| crystal | space group | method | E_form [eV atom⁻¹] |
|---|---|---|---|
| Mn4H7 | P6_3/mmc | r2SCAN+rVV10 | -0.1 |
| HoMoN2 | Pnma | r²SCAN | -1.4 |